surface decomposition of CH3OH* to CH3O* + H* on the Si termination of TiSi2(111) in the C54 phase was studied in RPBE//rev-vdW-DF2 (remark: not checked against measurements), where its energy change of the surface reaction, each species adsorbed on its own equals -0.64 eV.

The reaction O-H* + Si(nPr)(OMe)3 → O-Si(nPr)(OMe)2* + MeOH (Si(nPr)(OMe)3 = trimethoxy(propyl)silane) on amorphous Ta2O5 film surface with an areal OH density of 4.7/nm² (1.27 nm² surface unit cell) was studied in ωB97M-V//r2SCAN+rVV10 (remark: not checked against measurements; one patch of a glass that a learned potential made; other bonds change too; the slab has a lower form), where its reaction energy from the separated reactants to the adsorbed products equals -1.91 eV, its ΔEr for non-interacting reactants going to non-interacting products equals -1.14 eV and its energy required to desorb the gaseous product equals 0.77 eV.

Within optB88-vdW//rev-vdW-DF2, the reaction CHCHCO* + O* → CCHCO* + OH* on Ru(0001) (remark: not checked against measurements) is found to have an energy change of the surface reaction, each species adsorbed on its own of 0.55 eV.

Within RPBE//r2SCAN+rVV10, the etch step (*Ge)2(*SiF)GeF + H(g) → (*Ge)2GeHF + *SiF• (H• breaking the Ge-Si dimer bond, from the Ge side) on 2×1-reconstructed Si0.5Ge0.5(100) surface, one F per dimer atom (surface unit cell of 1.22 nm²) (remark: not checked against measurements; one random arrangement of the alloy) is found to have an energy change from the separated reactants to the product of -1.10 eV and a reaction energy ΔE = E(product) − E(separated reactants), most favorable site found of -1.11 eV.